r2SCAN molecular dynamics predicts that the recoil ejection of Cu from the surface of initially clean Cu(111) with 9.1 Cl atoms added per nm² (kick along the outward normal to Cu, 9 Cu-Cu and 3 Cu-Cl bonds to the surface, 1.60 Å below the highest atom, 0.66 nm² cell at 0 K, one trajectory at 7.485 eV recoil) has an upward displacement of the Cu atom at 10.59 fs of 0.50 Å, an upward displacement of the Cu atom at 22.43 fs of 1.04 Å, an upward displacement of the Cu atom at 35.12 fs of 1.58 Å, an upward displacement of the Cu atom at 45.98 fs of 2.03 Å, an upward displacement of the Cu atom at 59.4 fs of 2.56 Å and an upward displacement of the Cu atom at 71.32 fs of 3.01 Å.